Computed values

At the HISS level, a substitutional N impurity at the O site paired with an O vacancy in sapphire (Al₂O₃) (spin-polarized, total moment 0 μB at charge state +1 and 1 μB at charge state 0) (remark: such values missed their lab check) shows a photoluminescence linewidth at 0 K for recombination of a conduction-band electron with the defect in charge state +1 of 0.76 eV and an emission linewidth at 0 K for hole capture by the 0 charge state of 0.77 eV. According to HISS, an O-vacancy complex in cubic diamond (C) (spin-polarized, total moment 0 μB at charge state +2 and 1 μB at charge state +1) (remark: may be a broken-symmetry spin state; such values missed their lab check) has a photoluminescence linewidth at 0 K for recombination of a conduction-band electron with the defect in charge state +2 of 0.26 eV. At the HISS level, a vacancy of O in rutile TiO2 (space group P42/mnm) (net spin 0 μB at charge +2 and 1 μB at charge +1) (remark: depends on the cell's size; the host also self-traps holes; such values missed their lab check) shows an emission linewidth at 0 K for hole capture by the +1 charge state of 0.58 eV. According to HISS, P on O's site in beta-Ga2O3 (space group C2/m) (on the O site with 3 Ga neighbours at a mean 1.91 Å, net spin 1 μB at charge +2 and 0 μB at charge +1, in a metastable form at charge +1) (remark: one charge is never the lowest (negative U); such values missed their lab check) has a photoluminescence linewidth at 0 K for recombination of a conduction-band electron with the defect in charge state +2 of 0.53 eV. According to r2SCAN, a substitutional Re impurity at the Mg site in B1 MgO (spin-polarized, total moment 1 μB at charge state 0 and 0 μB at charge state -1) (remark: such values missed their lab check) has an emission linewidth at 0 K for hole capture by the -1 charge state of 0.68 eV. At the DD-r2SCAN level, a substitutional Sc impurity at the Si site paired with a C vacancy in 4H-SiC (C_h–Si_k site pair, total magnetization 0 μ_B (q = +1) and 1 μ_B (q = 0)) (remark: such values missed their lab check) shows a photoluminescence linewidth at 0 K for recombination of a conduction-band electron with the defect in charge state +1 of 0.38 eV and an emission linewidth at 0 K for hole capture by the 0 charge state of 0.40 eV. At the DD-r2SCAN level, a substitutional Pd impurity at the Ga site in CuAu-I ordered In₀.₅Ga₀.₅As (spin-polarized, total moment 0 μB at charge state +1 and 1 μB at charge state 0) (remark: such values missed their lab check) shows a photoluminescence linewidth at 0 K for recombination of a conduction-band electron with the defect in charge state +1 of 0.08 eV. At the HSE06 level, a substitutional Au impurity at the Zr site in m-ZrO₂ (M_tot = 1 μ_B at q = -2, M_tot = 0 μ_B at q = -3, metastable state at q = -2) (remark: it has rearranged away from the named sites; one vibration describes it poorly; the host also self-traps holes; such values missed their lab check) shows an emission linewidth at 0 K for hole capture by the -3 charge state of 0.38 eV. According to HSE06, a substitutional Ru impurity at the Zn site in wurtzite ZnO (spin-polarized, total moment 1 μB at charge state +3 and 0 μB at charge state +2) (remark: such values missed their lab check) has a photoluminescence linewidth at 0 K for recombination of a conduction-band electron with the defect in charge state +3 of 0.45 eV. At the HISS level, the P–vacancy pair (E center) in diamond-cubic Ge (spin-polarized, total moment 1 μB at charge state 0 and 0 μB at charge state -1) (remark: the spin is unsure; a lower electronic state was found; such values missed their lab check) shows a photoluminescence linewidth at 0 K for recombination of a conduction-band electron with the defect in charge state 0 of 0.11 eV and an emission linewidth at 0 K for hole capture by the -1 charge state of 0.10 eV. At the r2SCAN level, vanadium (V, which isn't a vacancy) on La's site in hexagonal La2O3 (space group P-3m1) (net spin 3 μB at charge -1 and 4 μB at charge -2, in a metastable form at charge -1) (remark: it has rearranged away from the named sites; the host also self-traps holes; such values missed their lab check) shows an emission linewidth at 0 K for hole capture by the -2 charge state of 0.48 eV. At the r2SCAN level, a Pt substitutional paired with a Se substitutional in c-Si (spin-polarized, total moment 1 μB at charge state +1 and 2 μB at charge state 0) (remark: the spin is unsure; such values missed their lab check) shows a photoluminescence linewidth at 0 K for recombination of a conduction-band electron with the defect in charge state +1 of 0.09 eV and an emission linewidth at 0 K for hole capture by the 0 charge state of 0.07 eV. At the DD-r2SCAN level, a substitutional Ca impurity at the Ga site paired with a Ga vacancy in α-GaN (spin-polarized, total moment 2 μB at charge state -2 and 1 μB at charge state -3) (remark: one charge is never the lowest (negative U); the pair isn't bound at some charges; such values missed their lab check) shows a photoluminescence linewidth at 0 K for recombination of a conduction-band electron with the defect in charge state -2 of 0.42 eV and an emission linewidth at 0 K for hole capture by the -3 charge state of 0.36 eV. At the DD-r2SCAN level, a substitutional Si impurity at the As site paired with an As vacancy in zincblende GaAs (spin-polarized, total moment 0 μB at charge state 0 and 1 μB at charge state -1) (remark: one charge is never the lowest (negative U); such values missed their lab check) shows an emission linewidth at 0 K for hole capture by the -1 charge state of 0.13 eV. According to DD-r2SCAN, F on O's site next to a vacancy of O in α-quartz SiO2 (space group P3221) (net spin 1 μB at charge 0 and 0 μB at charge -1, in a metastable form at charge -1) (remark: such values missed their lab check) has a photoluminescence linewidth at 0 K for recombination of a conduction-band electron with the defect in charge state 0 of 0.66 eV and an emission linewidth at 0 K for hole capture by the -1 charge state of 0.68 eV. According to DD-r2SCAN, a substitutional Ge impurity at the Cd site in zincblende CdTe (space group F4̄3m) (spin-polarized, total moment 0 μB at charge state +2 and 1 μB at charge state +1) (remark: such values missed their lab check) has a photoluminescence linewidth at 0 K for recombination of a conduction-band electron with the defect in charge state +2 of 0.18 eV and an emission linewidth at 0 K for hole capture by the +1 charge state of 0.16 eV. At the DD-r2SCAN level, an oxygen divacancy in ordered Hf₀.₅Zr₀.₅O₂ (space group Pc) (O site with Hf×2, Zr×2 at ⟨d⟩ = 2.19 Å plus O site with Hf×2, Zr×2 at ⟨d⟩ = 2.19 Å, spin moment 1 μB at q = -1, 0 μB at q = -2, metastable configuration for q = -2) (remark: one charge is never the lowest (negative U); the host also self-traps holes; such values missed their lab check) shows an emission linewidth at 0 K for hole capture by the -2 charge state of 0.43 eV. At the HISS level, an O interstitial defect in wurtzite AlN (space group P6₃mc) (M_tot = 1 μ_B at q = -1, M_tot = 0 μ_B at q = -2, metastable state at q = -1) (remark: one charge is never the lowest (negative U); such values missed their lab check) shows a photoluminescence linewidth at 0 K for recombination of a conduction-band electron with the defect in charge state -1 of 0.78 eV and an emission linewidth at 0 K for hole capture by the -2 charge state of 0.44 eV. According to HSE06, a substitutional Sn impurity at the Hf site in zircon-type HfSiO₄ (spin-polarized, total moment 0 μB at charge state 0 and 1 μB at charge state -1) (remark: one charge is never the lowest (negative U); such values missed their lab check) has an emission linewidth at 0 K for hole capture by the -1 charge state of 0.65 eV. At the HSE06 level, an O vacancy in cubic Sc₂O₃ (space group Ia3̄) (spin-polarized, total moment 1 μB at charge state +1 and 0 μB at charge state 0) (remark: such values missed their lab check) shows an emission linewidth at 0 K for hole capture by the 0 charge state of 0.55 eV. At the HISS level, a substitutional Rh impurity at the In site in zincblende InP (spin-polarized, total moment 2 μB at charge state 0 and 3 μB at charge state -1) (remark: the spin is unsure; such values missed their lab check) shows a photoluminescence linewidth at 0 K for recombination of a conduction-band electron with the defect in charge state 0 of 0.17 eV and an emission linewidth at 0 K for hole capture by the -1 charge state of 0.15 eV. At the r2SCAN level, a substitutional Al impurity at the Si site paired with a N vacancy in beta-Si₃N₄ (space group P6₃/m) (N site with Si coordination number 3 and average bond distance 1.73 Å, supercell moment 0 μB for charge +2, 1 μB for charge +1) (remark: a lower electronic state was found; one charge is never the lowest (negative U); such values missed their lab check) shows a photoluminescence linewidth at 0 K for recombination of a conduction-band electron with the defect in charge state +2 of 0.64 eV. According to DD-r2SCAN, interstitial Ni in monoclinic HfO2 (space group P21/c) (net spin 1 μB at charge +3 and 0 μB at charge +2) (remark: such values missed their lab check) has a photoluminescence linewidth at 0 K for recombination of a conduction-band electron with the defect in charge state +3 of 0.51 eV. According to r2SCAN, a substitutional Si impurity at the Y site in cubic Y₂O₃ (space group Ia3̄) (Y sublattice position coordinated by 6 O atoms, mean separation 2.28 Å, total spin magnetization 1 μB (charge state 0), 0 μB (charge state -1), metastable state of the -1 defect) (remark: one charge is never the lowest (negative U); a lower electronic state was found; one charge would lose its carrier to a band; the host also self-traps holes; such values missed their lab check) has an emission linewidth at 0 K for hole capture by the -1 charge state of 0.46 eV. At the r2SCAN level, a substitutional vanadium impurity at the B site in c-BN (spin-polarized, total moment 1 μB at charge state +1 and 2 μB at charge state 0) (remark: such values missed their lab check) shows a photoluminescence linewidth at 0 K for recombination of a conduction-band electron with the defect in charge state +1 of 0.59 eV and an emission linewidth at 0 K for hole capture by the 0 charge state of 0.56 eV. According to HISS, a substitutional Mn impurity at the Si site in sinoite (Si₂N₂O) (spin-polarized, total moment 2 μB at charge state +1 and 3 μB at charge state 0) (remark: such values missed their lab check) has a photoluminescence linewidth at 0 K for recombination of a conduction-band electron with the defect in charge state +1 of 0.63 eV. At the r2SCAN level, Fe on B's site in cubic BAs (space group F-43m) (net spin 5 μB at charge 0 and 4 μB at charge -1) (remark: the spin is unsure; such values missed their lab check) shows a photoluminescence linewidth at 0 K for recombination of a conduction-band electron with the defect in charge state 0 of 0.10 eV and an emission linewidth at 0 K for hole capture by the -1 charge state of 0.10 eV.